Computed values

r2SCAN predicts that the Σ5(210) symmetric tilt grain boundary in Cu with S on the large-volume substitutional site has a ΔE_seg per defect of -1.26 eV, a grain boundary energy of -0.406 J/m^2, a grain boundary excess volume of 1.35 Å and a specific grain boundary resistance of 0.849 fΩ m².

PET-MAD (a learned potential) gives a Σ3(112) grain boundary in Mo with S for its tight atom a ΔE_seg per defect of -1.17 eV, a grain boundary energy of -0.956 J/m^2 and a grain boundary excess volume of 1.04 Å.